DFT results

crystal; system; theory; remark; log10 of the uptake rate on oxidised Co over that on SiO2 (150 °C)
wurtzite CoO(0001) with 5.7 bridging OH per nm² (a model of cobalt's native oxide) versus amorphous SiO2 with 4.1 OH per nm²; "initial uptake of tricarbonyl(trimethylenemethane)ruthenium after the inhibitor acetylacetone (enol) (100 Pa; a layer with a one-molecule gap in each cell wherever it stays), precursor at 10 Pa"; transition-state theory on HSE06-D3(BJ)//r²SCAN+rVV10 (no better than guessing on published processes); "r2SCAN+rVV10 missed its lab check on sticking probabilities; first steps on ideal surfaces, not a film's selectivity; one patch of a glass that a learned potential made; the reference surface relaxed to a lower form; the slab has a lower form; this approach missed its lab check on selectivity; uptake on oxidised Co may be too high"; -3.3